InAlN2 (Pna21), (100) surface, 8.6 Å film by HSE06 => electron affinity χ 3.76 eV
Pb6S5Se (P-3m1), neutral S vacancy (V_S) (site 1 of 3), periodic cell with 36 atoms by DD-r²SCANH => computed largest gap near EF 0.613 eV, computed ε(lowest unoccupied) − ε(highest occupied) 0.613 eV
GeO2, (001)-oriented slab, roughly 10 angstroms thick by r2SCAN => computed direct band gap 2.633 eV
Ti5Ta3C4 (R3m), neutral Ti vacancy (V_Ti) (site 3 of 3), 24-atom cell, μi = μi(pure element) by r2SCAN => ΔEf 4.58 eV
La3RhAl3Ge2 (P31m), neutral Al antisite on the La site (Al_La), periodic cell with 27 atoms by r2SCAN => density of states N(E) averaged over approximately EF ± 0.4 eV 0.404 states/eV per atom
LaAgCdP2 (P3m1), Ni substitutional on Ag (Ni_Ag), 1 in every 9 substituted by r2SCAN => net spin magnetization integrated over the cell 1 Bohr magnetons, maximum spin magnetic moment on a single atom 0.600 Bohr magnetons
Mg2GaHg5Te8 (I-42m), far pair by AM05 (remark: doubtful) => net spin magnetization integrated over the cell 0.494 Bohr magnetons, maximum spin magnetic moment on a single atom 0.097 Bohr magnetons
wurtzite InN (P63mc), (10-10) surface, 9.2 Å film by HSE06 => computed bandgap 1.00 eV [measured: bulk InN (wurtzite, P63mc): band gap = 0.7 eV (298 K, approximate)]
perovskite Ti3AlC, Pb substitutional on Al (Pb_Al), 1 in every 8 substituted by PBEsol => density of states N(E) averaged over approximately EF ± 0.4 eV 0.701 states/eV per atom
TaMoS2Se2 (Pmc21), neutral Ta-on-Mo antisite, 24-atom cell by r²SCAN+SOC => density of states N(E) averaged over approximately EF ± 0.4 eV 0.480 states/eV per atom
SnGe4S2Te3 (R3m), (11-20) surface, 8.1 Å thick by SOGGA (remark: doubtful: it includes the strain energy of another functional's geometry) => surface formation energy 0.37 J m⁻²
Mg2NiSi (P63/mmc), (11-20) surface, 6.1 Å film by HSE06 => computed bandgap 0.00 eV